Computed values

We ran optB86b-vdW on r²SCAN geometries on Pd migration by the vacancy mechanism in HfC (Fm-3m) (on C's site, paired with a vacancy of C) (remark: not checked against measurements; activation energies built on it missed their lab check) and found that its migration barrier (in all three dimensions) is 3.61 eV and its top of the highest hop in which the guest moves (above the lowest guest-vacancy pair) is 1.90 eV. We ran RPBE on r²SCAN geometries on chromium impurity atoms dissolved in cubic zirconium carbide (Fm3̄m, no. 225) (Δμi ≤ 0 and vacancy E_f ≥ 0 as the only bounds on the rich limits, no limits from other compounds) (remark: not checked against measurements) and found that its equilibrium activation energy of diffusion as an interstitial, from its most stable site (Zr-rich) is 4.76 eV and its equilibrium activation energy of diffusion as an interstitial, from its most stable site (C-rich) is 5.63 eV. When the elementary step CH₃OH* → CH₃* + OH* over Mo(321) at a PhEt precoverage of 1.2 per nm² (1.67 nm² cell, PhEt: ethylbenzene) is calculated with rev-vdW-DF2 (remark: this method missed its lab check on clean surfaces' barriers), the activation barrier from the adsorbed reactant is 0.78 eV and the reverse activation barrier from the separately adsorbed products is 3.15 eV. When vanadium at the Si position in zinc-blende SiGe (F4̄3m, no. 216) (an ordered alloy, charge -1, spin 1, about Td symmetry, nucleus: Si with 4 Ge at 2.39 to 2.41 Å, 3.94 Å from the atom with the most spin, mean of 12 alike) is calculated with DD-PBE0 on HSE06 geometries, the net spin on the atom (in its Voronoi cell) is 0.002 electrons.